Simulation summary

[r2SCAN on HSE06 geometries] 4H-carborundum, F dopant on a C site neighboring a Sc dopant on a Si site, 4H polytype, charge -1, spin 1/2, on the hexagonal site of Si and the quasi-cubic site of C, about Cs symmetry, nucleus: F with 1 Si at 1.61 Å and 1 Sc at 2.02 Å, part of the defect, 2.02 Å from the atom with the most spin: N↑ − N↓ in the atom's Voronoi cell = 0.052 electrons
[DFT-HSE06] monoclinic hafnium(IV) oxide (space group P2_1/c, no. 14), In dopant on a Hf site neighboring an interstitial H atom, charge +1, spin 1/2, about C1 symmetry, nucleus: Hf with 7 O at 2.07 to 2.20 Å, 2.07 Å from the atom with the most spin: N↑ − N↓ in the atom's Voronoi cell = -0.018 electrons, atomic s spin population ρ_s (PAW sphere) = -0.001 electrons, p-orbital spin population in the atom's PAW sphere = -0.001 electrons, atomic d spin population ρ_d (PAW sphere) = -0.018 electrons